At the PBEsol level, KTlO₂ [P6₃/mmc, #194] shows a formation energy per atom of -1.10 eV/atom. At the BEEF-vdW level, ordered Ni₄Sn₀.₅Ge₀.₅ [C2/m, #12] (using the Pd₈SnGe cell parameters) shows a near-Fermi-level density of states (DOS, window half-width ≈ 0.2 eV) of 1.781 states/eV per atom, a spin polarization near the Fermi level of -52.56 % and a max. atomic spin moment ms of 0.384 μ_B. According to HSE06, RuRh [P4/mmm] has a calculated band-gap energy of 0.00 eV. At the HSE06 level, SrCaTe2 [R-3m] shows a calculated band-gap energy of 2.39 eV. According to r²SCAN, Sc₆In₃P₂N [C2/m, #12] has a density ρ of 4.692 g/cm3, an average nearest-neighbor distance ⟨dNN⟩ of 2.539 Å, a unit-cell edge length a of 6.125 Å, a lattice parameter b of 10.60 Å, a c of 7.799 Å and a β angle of the conventional unit cell of 105.2 deg. According to HSE06+D3(BJ), copper aluminium diselenide [Pm, #6] (at 0.5 GPa) has a calculated band-gap energy of 2.05 eV. In the lab, CuAlSe2 (chalcopyrite, I-42d) at ambient pressure shows a band gap of 2.7 eV (298 K). According to LDA+SOC, RhCu [Pm3̄m, #221] has a near-Fermi-level density of states (DOS, window half-width ≈ 0.2 eV) of 2.005 states/eV per atom, a mean carrier speed at the Fermi energy of 2.589 10⁵ m/s and a max. atomic spin moment ms of 0.000 μ_B. According to AM05, HfS [P63/mmc] (on the lattice of TiS) has a near-Fermi-level density of states (DOS, window half-width ≈ 0.2 eV) of 0.343 states/eV per atom and a mean carrier speed at the Fermi energy of 5.004 10⁵ m/s. At the HSE06 level, TaCo₂B₂ [I4/mmm, #139] (-1.5% biaxial strain parallel to (110)) shows a calculated band-gap energy of 0.00 eV. At the MS-PBEl level, CoPS [Pmn21] (-2% uniaxial strain along [100]) shows a volume per atom of 13.3 A^3/atom. At the GFN1-xTB (tight binding) level, WSe3 [Pm-3m] shows a lowest zone-center optical phonon frequency (negative if imaginary) of 40.82 1/cm. At the PET-OMat-S (machine-learned potential) level, B5N3PAs [Imm2] (at 8 GPa) shows a volume per atom of 8.1 A^3/atom.